Calculated properties

4H-SiC in P63mc, Be on Si's site next to interstitial O, 4H polytype, charge -1, spin 1/2, on the quasi-cubic site of Si, about Cs symmetry, nucleus: Be with 1 O at 1.78 Å and 3 C at 1.82 to 1.92 Å, part of the defect, 2.47 Å from the atom with the most spin by HSE → principal ⁹Be hyperfine coupling smallest in magnitude -0.32 MHz, ⁹Be hyperfine tensor principal value intermediate in absolute size -0.83 MHz, ⁹Be hyperfine tensor principal value of greatest absolute size -2.46 MHz